Computed values

MgAuZn2 (P4/mmm)
functional: GGA-PBEsol
DOS within ~0.2 eV of E_F: 0.289 states/eV per atom
mean carrier speed at the Fermi energy: 11.78 10⁵ m/s
VRH shear modulus G: 26.82 GPa
polycrystalline Young's modulus (Hill): 73.38 GPa
elastic modulus C11: 115.8 GPa
elastic modulus C12: 87.93 GPa